NaCuCdS₂ in P3m1
functional: HSE06
calculated smallest valence-to-conduction band gap at the same k-point: 1.235 eV